According to PBEsol+DMFT, Zr₂RuPt₃Si₄ [P4̄m2, tetragonal] (external pressure of 10 GPa) has a largest lasting moment of a d shell in the paramagnet of 0.048 μB, a largest instantaneous moment of a d shell of 1.401 μB and a mass enhancement of the quasiparticles of 1.011. According to DFT (PBEsol), WC-type RuB (external pressure of 4.5 GPa) has a volume of 9.8 Å³/atom. At the rMS-RPBEl level, MnRh₂In [P4/mmm, tetragonal] (-1% (001) biaxial strain) shows a density of states within about 0.2 eV of the Fermi level of 0.638 states/eV per atom, a mean Fermi velocity of 2.815 10⁵ m/s, a spin polarisation near the Fermi level of 65.69 % and a largest spin moment on one atom of 3.872 μB. According to SevenNet-l3i5 (machine-learned potential), Nb₂Ti₄Cu₃ [P3̄m1, trigonal] has a formation energy of 0.03 eV/atom. At the DFT-LDA level, ReW3S7Te [P3m1] (remark: doubtful) shows a density of states within about 0.4 eV of the Fermi level of 0.320 states/eV per atom and a largest spin moment on one atom of 0.000 μB. At the BLYP level, YPd₂Al [P6₃/mmc, hexagonal] (+1% (0001) biaxial strain) shows a density of states within about 0.2 eV of the Fermi level of 0.579 states/eV per atom, an energy relative to the unstrained cell of 1.719 meV/atom and a mean in-plane stress, positive in tension of 1.453 GPa. According to MGGAC, Co₂AlSn₂ [P3̄m1, trigonal] (+2% (101̄0) biaxial strain, out-of-plane dimension fixed) has a theoretical band gap of 0.00 eV. According to r2SCAN+rVV10, GeSnSSe [Pmm2] has a formation energy of -0.34 eV/atom. According to DFT (PBEsol), Fe5Ni6Al [Immm] has a magnetic moment of 1.29 μB/atom. At the vdW-DF2 level, ZrCdAl₂ [P4/mmm, tetragonal] shows an elastic Debye temperature of 371.9 K. According to DFT (r2SCAN), Fr₄MgP₂ [R3̄m, rhombohedral] has a volume of 48.5 Å³/atom. Measurements on Fe3N (ε, P6322) find a saturation moment per atom of 1.49 μB (298 K). At the DFT (PBEsol) level, Fe₃N [P6̄m2, hexagonal] shows a magnetic moment of 0.67 μB/atom. At the hybrid DFT (HSE06) level, La₄O₃ [I4/mmm, tetragonal] shows a density of states within about 0.2 eV of the Fermi level of 0.495 states/eV per atom. According to SevenNet-l3i5 (machine-learned potential), Hg₅Mg₂Se₇ [R3̄m, rhombohedral] has a lowest optical phonon at the zone centre (negative if imaginary) of -66.64 cm⁻¹. According to DFT (r2SCAN), FeSnNi₆ [P4/mmm, tetragonal] has a reflectance at 589 nm of 69.69 %, a refractive index at 589 nm of 2.377, an extinction coefficient at 589 nm of 4.468, a refractive index at 193 nm of 1.453 and an extinction coefficient at 193 nm of 2.025. According to PBEsol+D3(BJ), BaHgAsF [P4/nmm, tetragonal] (remark: doubtful: it includes the strain energy of another functional's geometry) has a formation energy of -1.77 eV/atom. According to LAK, PdNiInBi [P4mm, tetragonal] has a density of states within about 0.2 eV of the Fermi level of 0.424 states/eV per atom and a mean Fermi velocity of 5.814 10⁵ m/s. At the DFT-LDA level, Ti₃NbAl₂ [P4/mmm, tetragonal] shows a volume of 15.7 Å³/atom. At the vdW-DF-C09 level, PbSn₂ZnTe₄ [P2/m, monoclinic] (remark: doubtful: it includes the strain energy of another functional's geometry) shows a formation energy of -0.27 eV/atom. According to SevenNet-l3i5 (machine-learned potential), Mg₂PtGaO₆ [R3, rhombohedral] (remark: without LO-TO splitting) has a highest zone-center phonon of 621 cm-1. According to hybrid DFT (HSE06), ScCr₅ [C2/m, monoclinic] has a theoretical band gap of 0.00 eV. According to hybrid DFT (HSE06), Ag₂TaPO₆ [C2/m, monoclinic] has a mean distance from the Ta site to its 2 nearest neighbours of 1.844 Å. According to optB88-vdW, Hf3Ru4Zn [R-3m] (+3% biaxial strain in the (0001) plane) has a density of states within about 0.2 eV of the Fermi level of 0.433 states/eV per atom. According to MACE-MPA-0 (machine-learned potential), La₅Ag₄Cd [P4/mmm, tetragonal] (+2% (001) biaxial strain) has a volume of 29.0 Å³/atom.